With r2SCAN, we obtain for CoPd2 [Immm, orthorhombic] a ρλ product along the least favorable axis of 11.6 ×10⁻¹⁶ Ω m² and a charge-current spin polarization P_j of 25 %.
Calculations on K3TcO5 [P3121, trigonal] with r2SCAN yield an in-plane (ab) hole effective mass of 32 m_e and a hole mass parallel to the c-axis of 25 m_e.
With r2SCAN, we obtain for Sc11Zn4Al9 [Cmmm] a ρλ product along the least favorable axis of 54.6 ×10⁻¹⁶ Ω m² and a charge-current spin polarization P_j of 5 %.
Calculations on AgTeO4 [Cccm] with HSE06 yield a calculated band gap of 1.8 eV.
Calculations on Ti2RhGe2 [P4/mbm, tetragonal] with r2SCAN yield a single-crystal elastic constant C11 of 304 GPa, a single-crystal elastic constant C12 of 126 GPa, a single-crystal elastic constant C13 of 101 GPa, a single-crystal elastic constant C33 of 232 GPa, a single-crystal elastic constant C44 of 104 GPa and a single-crystal elastic constant C66 of 117 GPa.
With r2SCAN, we obtain for YbHgSn [P63mc, hexagonal] an Yb-5d N(E_F) per eV per Yb atom of 0.19, an Yb-4f N(E_F) per eV per Yb atom of 0.21, a Hg-5d N(E_F) per eV per Hg atom of 0.016, a Sn-5s N(E_F) per eV per Sn atom of 0.014 and a Sn-5p N(E_F) per eV per Sn atom of 0.14.
With HSE06, we obtain for ZrHSI [R3m, rhombohedral] a calculated smallest direct gap of 2.85 eV, a calculated band gap including spin-orbit coupling of 2.48 eV and a calculated spin-orbit-corrected direct band-gap energy of 2.75 eV.
Calculations on Sr2NiPt2 [Immm, orthorhombic] with r2SCAN yield a Ni–Pt nearest-neighbor distance of 2.56 Å and a Sr–Pt nearest-neighbor distance of 3.14 Å.
With r²SCAN+rVV10, we obtain for NbBi2 [I4/mcm, tetragonal] a ΔH_f of 0.0 eV atom⁻¹.
With r²SCAN+U, we obtain for Ni2PdF6 [P-31m, trigonal] a 3d orbital population per Ni atom (occupied states) of 8.1, an occupied Ni 3d band centre relative to the VBM of -2.33 eV, a 4d orbital population per Pd atom (occupied states) of 8.3, an occupied Pd 4d band centre relative to the VBM of -1.37 eV, a 2p orbital population per F atom (occupied states) of 5.7 and an occupied F 2p band centre relative to the VBM of -3.90 eV.
With r²SCAN+rVV10, we obtain for C8H2Cu2N12O [C2/c, monoclinic] a N_v at 300 K of 3.1e+20 per cm³, a separation of the two highest valence bands in the VBM spin channel of 0.39 eV and an energy offset to the valence-band maximum of the other spin channel of 0.41 eV.
With r2SCAN, we obtain for SrAu3Ga [P63/mmc] a position of the reflectivity dip of 620 nm and a R at the reflectance dip of 56 %.